compound; symmetry; case; method; remark; result
YIr2GaSi; P4/nmm; 193Ir Mössbauer effect; DFT-r2SCAN; -; average isomer shift relative to Ir metal 0.68 mm/s
Mg2ZnAl9; P4/mmm; -; DFT-r2SCAN; -; "ε′(633 nm) -49; imaginary part of the dielectric function at 633 nm 41"
Li2PaCl6; P4_2/mnm; -; DFT-r2SCAN; -; "closest Li–Cl contact distance 2.58 Å; closest Pa–Cl contact distance 2.65 Å"
Y12Co5Ag; Immm; -; DFT-r2SCAN; -; "average Bader volume per Y atom 20.7 Å3; average Bader volume per Co atom 28.0 Å3; average Bader volume per Ag atom 41.8 Å3"
C14H16O2Pd; C222_1; -; r2SCAN+rVV10; -; cell volume per atom 8.6 Å^3/atom
Tl3Mn2Cl7; I4/mmm; -; r2SCAN+U+rVV10; -; "hole effective mass mh* in the (001) plane 9.6 mₑ; hole effective mass along the c axis 1.9 mₑ"
LiEuBS3; Pnma; 151Eu Mössbauer effect; DFT-r2SCAN; -; "isomeric shift of Eu referred to EuF3 -12.3 mm/s; signed quadrupole coupling constant (QCC) of Eu -4.30 mm/s; EFG Vzz (Eu) -3.43 ×10²¹ V/m²; asymmetry parameter of the electric field gradient at Eu 0.54"
Sc3PdIn3Ge2; P-62m; -; DFT-r2SCAN; -; "wavelength at the reflectance minimum 550 nm; dip reflectance 49 %"
CuIBr3; P-1; -; r2SCAN+rVV10; -; "effective hole mass along a direction 10 degrees from the crystallographic b axis 2.0 mₑ; mh* (15° from a*) 2.5 mₑ"
AgCu3F6; C2/m; -; DFT-HSE06; -; largest unsigned sphere-projected magnetic moment among copper sites 0.71 μB
Na2Li2PbO4; C2/m; -; r2SCAN with spin–orbit coupling; -; "spin splitting of the valence band 0.00 meV; valence-band linear Rashba/Dresselhaus spin-splitting coefficient 0.00 eV Å; energy separation of the spin-split conduction bands 0.00 meV; CB spin-splitting coefficient α 0.00 eV Å"
Ca2ZnAsP; P2_1/m; -; DFT-r2SCAN; -; cell volume per atom 23.1 Å^3/atom
Ba5As4; Cmce; -; DFT-HSE06; -; "theoretical lowest direct bandgap 1.50 eV; theoretical band gap with SOC 1.14 eV"
filled β-Mn-type Mo3Re2C; -; -; DFT-r2SCAN; -; "Re quadrupolar coupling constant CQ (absolute value) 369 MHz; highest Re NQR frequency 111 MHz; EFG Vzz (C) -0.96 ×10²¹ V/m²; asymmetry parameter of the electric field gradient at C 0.00"
Cu2CrTe4; P-42m; -; DFT-HSE06; -; theoretical VBM–CBM gap 0.00 eV
hexagonal potassium bismuthide; P6_3cm; -; r2SCAN+rVV10 shifted to the HSE06 gap; -; "static index of refraction (electronic only) 2.82; optical permittivity ε_opt 7.93; refractive index at a wavelength of 589 nm 2.99; long-wavelength refractive-index anisotropy 0.156; birefringence at a wavelength of 589 nm 0.226; threshold energy for direct absorption of 1 per micrometer 0.62 eV"
Ni3ZnGa2; P4/mmm; -; DFT-r2SCAN; metallic, and in good metals electrons carry most of the heat; "B/G 3.85; longitudinal wave speed cL 5.12 km/s; transverse wave speed cT 2.25 km/s; mean acoustic wave velocity 2.54 km/s; Debye temperature 332 K; minimum phonon thermal conductivity 1.0 W/m·K"
Sc5Au4Sn; P4/mmm; 119Sn Mössbauer effect; DFT-r2SCAN; -; "Sn Mössbauer shift δ (w.r.t. CaSnO3 or SnO2) 2.01 mm/s; nuclear quadrupole splitting of Sn 1.18 mm/s; EFG Vzz (Sn) -14.2 ×10²¹ V/m²; asymmetry parameter of the electric field gradient at Sn 0.00"
Ni3As; Cmcm; -; DFT-r2SCAN; -; "μ_0M_s 0.060 T; spin polarization P at the Fermi energy -8 %"
MgNbRu2; P4/mmm; -; DFT-r2SCAN; -; ρλ along the worst axis 17.0 ×10⁻¹⁶ Ω m²
Mg6Rh2Pd; P-3m1; -; DFT-r2SCAN; -; "perceptual lightness L* 77; CIELAB a* (+ red, − green) 6; CIELAB b* 2; C* 6"
sodium chromium pyrophosphate (NaCrP2O7); P2_1/c; -; r2SCAN+U; -; elastic constant C46 -11.4 GPa
Cr5SiB2; I4/mcm; -; DFT-r2SCAN; -; "B–B nearest-neighbor distance 1.89 Å; closest Cr–B contact distance 2.18 Å; closest Cr–Si contact distance 2.42 Å"
CaSn7; Fm-3m; -; DFT-r2SCAN; -; "mean Bader effective charge QB of Ca 1.33 e; mean Bader effective charge QB of Sn -0.19 e"